Computed values

When substitutional zirconium on the aluminum site neighboring interstitial nitrogen in 2H-aluminum nitride (charge +1, spin 1/2, about C1 symmetry, nucleus: N with 1 N at 1.34 Å, 1 Al at 1.79 Å and 1 Zr at 2.06 Å, part of the defect and with the most spin) is calculated with r2SCAN on HSE06 geometries (remark: in a test radical the isotropic part was over 25% off the all-electron value), the isotropic ¹⁴N hfcc is 37.8 MHz and the ¹⁴N anisotropic hyperfine constant b (A∥ = a + 2b) is 30.2 MHz.